Relaxed structures from a DFT study of Al on C's site next to O on C's site in C (Fd-3m)

They can include metastable forms, forms that only their symmetry keeps from distorting, and reference structures, such as a clean host or a free molecule. Many lattices were held, and may come from another functional. Learned potentials proposed many of the starting structures, and made any amorphous part.

A supercell with the defect (1 Al, 214 C and 1 O atoms, charge -2, net moment 1 μB), relaxed in HSE06:
216
Lattice="0 0 10.6793 0 -10.6793 0 10.6793 0 0" pbc="T T T"
C 4.15 -6.847 0.239
C 0.437 -10.247 0.444
C 4.001 -10.234 0.44
C 7.565 -10.241 0.443
C 2.204 -8.466 0.439
C 5.802 -8.472 0.44
C 9.316 -8.482 0.439
C 0.379 -6.738 0.413
C 7.563 -6.675 0.443
C 9.342 -4.9 0.447
C 4.043 -3.092 0.447
C 7.575 -3.108 0.448
C 2.229 -1.341 0.45
C 5.801 -1.318 0.445
C 5.798 -4.883 0.455
C 0.443 -3.118 0.476
C 9.342 -1.333 0.45
Al 2.323 -5.206 0.686
C 6.68 -9.352 1.329
C 10.204 -9.373 1.334
C 3.104 -9.34 1.325
C 1.258 -7.612 1.339
C 4.902 -7.575 1.3
C 8.444 -7.57 1.333
C 6.68 -5.775 1.336
C 10.218 -5.791 1.334
C 8.458 -4.001 1.339
C 3.12 -2.221 1.342
C 6.708 -2.19 1.342
C 10.225 -2.216 1.338
C 1.334 -0.448 1.336
C 4.896 -0.436 1.334
C 8.454 -0.443 1.336
C 4.992 -3.906 1.374
O 3.681 -5.564 1.528
C 1.249 -3.93 1.463
C 2.22 -10.232 2.222
C 5.78 -10.223 2.222
C 9.332 -10.244 2.225
C 0.397 -8.496 2.214
C 7.558 -8.453 2.223
C 3.985 -8.428 2.199
C 2.025 -6.75 2.242
C 9.333 -6.678 2.226
C 5.784 -6.649 2.221
C 7.571 -4.886 2.231
C 9.338 -3.108 2.236
C 5.848 -3.05 2.239
C 0.445 -1.332 2.232
C 4.008 -1.325 2.229
C 7.577 -1.315 2.228
C 0.395 -4.873 2.271
C 2.218 -3.088 2.264
C 4.206 -4.725 2.361
C 1.323 -9.347 3.109
C 4.881 -9.324 3.102
C 8.447 -9.344 3.115
C 6.667 -7.555 3.108
C 10.215 -7.573 3.116
C 3.069 -7.523 3.061
C 1.282 -5.804 3.122
C 8.45 -5.782 3.121
C 6.706 -3.98 3.133
C 10.2 -4.004 3.147
C 1.342 -2.202 3.143
C 4.911 -2.196 3.127
C 8.459 -2.212 3.122
C 3.114 -0.435 3.116
C 6.675 -0.431 3.117
C 10.232 -0.444 3.118
C 4.974 -5.726 3.187
C 3.143 -3.957 3.157
C 0.443 -10.234 4.006
C 4.001 -10.22 3.999
C 7.561 -10.227 4.005
C 9.334 -8.456 4.005
C 2.221 -8.443 3.991
C 5.775 -8.442 3.994
C 0.413 -6.67 4.026
C 7.563 -6.671 4.008
C 3.998 -6.639 3.98
C 2.227 -4.898 3.995
C 9.327 -4.89 4.027
C 0.441 -3.111 4.017
C 4.018 -3.081 4.037
C 7.58 -3.1 4.019
C 2.225 -1.318 4.021
C 5.79 -1.316 4.013
C 9.349 -1.331 4.011
C 5.839 -4.874 4.056
C 3.108 -9.337 4.885
C 6.668 -9.337 4.889
C 10.231 -9.345 4.892
C 1.326 -7.561 4.89
C 4.884 -7.551 4.876
C 8.448 -7.565 4.894
C 3.113 -5.776 4.887
C 6.698 -5.774 4.918
C 10.215 -5.787 4.911
C 1.336 -4.007 4.894
C 4.911 -3.987 4.917
C 8.455 -4 4.913
C 3.121 -2.206 4.912
C 6.68 -2.214 4.902
C 10.237 -2.223 4.904
C 1.335 -0.44 4.901
C 4.895 -0.431 4.895
C 8.455 -0.441 4.896
C 2.223 -10.233 5.779
C 5.783 -10.227 5.781
C 9.344 -10.235 5.785
C 0.442 -8.458 5.779
C 7.559 -8.453 5.78
C 4.001 -8.448 5.771
C 2.223 -6.673 5.777
C 5.783 -6.669 5.779
C 9.335 -6.676 5.79
C 0.444 -4.898 5.788
C 4.007 -4.889 5.786
C 7.576 -4.891 5.8
C 2.228 -3.115 5.789
C 5.794 -3.103 5.797
C 9.35 -3.113 5.795
C 0.447 -1.336 5.791
C 4.008 -1.324 5.79
C 7.569 -1.33 5.79
C 1.332 -9.356 6.662
C 4.892 -9.342 6.664
C 8.451 -9.346 6.671
C 3.112 -7.568 6.662
C 6.671 -7.564 6.667
C 10.229 -7.571 6.669
C 1.334 -5.789 6.672
C 4.896 -5.783 6.67
C 8.456 -5.786 6.677
C 3.118 -4.005 6.677
C 6.686 -4.001 6.678
C 10.24 -4.008 6.681
C 1.338 -2.23 6.68
C 4.899 -2.218 6.679
C 8.459 -2.225 6.681
C 10.235 -0.45 6.676
C 3.115 -0.444 6.669
C 6.675 -0.442 6.674
C 2.22 -8.477 7.539
C 0.444 -10.244 7.561
C 4.005 -10.242 7.551
C 7.565 -10.236 7.563
C 5.783 -8.456 7.554
C 9.342 -8.461 7.56
C 0.44 -6.686 7.553
C 4.003 -6.678 7.556
C 7.568 -6.677 7.554
C 2.227 -4.901 7.567
C 5.799 -4.892 7.553
C 9.342 -4.902 7.561
C 0.455 -3.125 7.576
C 4.012 -3.114 7.564
C 7.572 -3.114 7.57
C 2.23 -1.336 7.561
C 5.788 -1.333 7.567
C 9.349 -1.34 7.569
C 3.113 -9.368 8.43
C 10.229 -9.358 8.448
C 6.672 -9.346 8.448
C 1.332 -7.604 8.418
C 4.896 -7.571 8.438
C 8.448 -7.571 8.445
C 3.112 -5.793 8.449
C 6.691 -5.787 8.436
C 10.218 -5.791 8.439
C 4.916 -4.011 8.437
C 1.346 -4.022 8.47
C 8.462 -4.008 8.458
C 3.116 -2.223 8.451
C 6.681 -2.225 8.457
C 10.242 -2.235 8.461
C 1.335 -0.457 8.454
C 8.456 -0.451 8.454
C 4.897 -0.446 8.45
C 2.222 -10.247 9.338
C 5.787 -10.238 9.338
C 9.343 -10.245 9.342
C 0.432 -8.476 9.333
C 3.998 -8.49 9.309
C 7.563 -8.462 9.337
C 2.196 -6.727 9.298
C 5.813 -6.673 9.312
C 9.329 -6.688 9.335
C 0.435 -4.931 9.337
C 4.033 -4.887 9.325
C 7.57 -4.896 9.342
C 5.794 -3.113 9.345
C 4.011 -1.334 9.344
C 7.57 -1.338 9.345
C 2.255 -3.127 9.356
C 9.356 -3.124 9.352
C 0.453 -1.351 9.351
C 1.222 -5.938 10.13
C 1.326 -9.358 10.227
C 4.895 -9.356 10.223
C 8.443 -9.36 10.23
C 3.107 -7.604 10.192
C 6.682 -7.569 10.224
C 10.187 -7.606 10.227
C 4.926 -5.8 10.193
C 8.452 -5.788 10.231
C 3.209 -3.966 10.193
C 6.683 -4.002 10.235
C 10.245 -4.02 10.246
C 1.347 -2.244 10.248
C 4.917 -2.205 10.242
C 8.463 -2.227 10.236
C 10.235 -0.456 10.234
C 3.115 -0.45 10.233
C 6.681 -0.442 10.232
